DFT results

Formula  Space group  System  Functional  Remark  Formation energy [eV]
trigonal BrPPt  P3m1  neutral P-site vacancy, 27-atom cell, from the pure elements  PET-MAD-S 1.6 (machine-learned potential)  doubtful: it includes the strain energy of another functional's geometry  2.3
tetragonal ordered Ga<sub>0.2</sub>Al<sub>0.8</sub>As  I-4  neutral antisite Ga on the Al sublattice, 30-atom cell, from the pure elements  PET-MAD-S 1.6+D3(BJ) (machine-learned potential)  -  0.3
trigonal ordered In<sub>0.5</sub>Ga<sub>0.5</sub>S  P-3m1  neutral antisite S on the Ga sublattice, under +0.75% of biaxial strain in the (0001) plane, 32-atom cell, from the pure elements  PBE+D4  doubtful: it includes the strain energy of another functional's geometry  2.3
K2TaNbO6  Pm  neutral O vacancy (site 1 of 5), 30-atom cell, from the pure elements  PBEsol  doubtful  5.4
fluorite-type H<sub>2</sub>Lu  -  neutral H-site vacancy, 24-atom cell, Lu-rich  r2SCAN+rVV10  doubtful: it includes the strain energy of another functional's geometry  0.3
InAl2P3  Imm2  neutral P vacancy (next to 3 Al and 1 In), 30-atom cell, from the pure elements  RPBE  doubtful: it includes the strain energy of another functional's geometry  3.5
PtSeTe  P3m1  neutral Te-on-Se antisite, 27-atom cell, from the pure elements  PBE  doubtful: it includes the strain energy of another functional's geometry  0.3
orthorhombic SiTi  Cmmm  neutral antisite Si on the Ti sublattice, 32-atom cell, Si-rich  PBE  -  0.2
orthorhombic ordered W<sub>0.5</sub>Mo<sub>1.5</sub>N  Pmm2  neutral interstitial C atom, 24-atom cell, from the pure elements  LDA  -  0.7
orthorhombic ordered Hf<sub>0.25</sub>Zr<sub>0.5</sub>Ti<sub>0.25</sub>O<sub>2</sub>  Cmm2  neutral interstitial H atom, 24-atom cell, from the pure elements  SevenNet-0 (machine-learned potential)  -  0.3
cubic ordered Zn<sub>0.25</sub>Cd<sub>0.75</sub>O  P-43m  neutral O-site vacancy, 32-atom cell, from the pure elements  PBE+D3(BJ)  doubtful: it includes the strain energy of another functional's geometry  3.0
Sc2InGaO6  R3  neutral Sc interstitial, 40-atom cell, from the pure elements  MACE-MPA-0 (machine-learned potential)  -  -0.7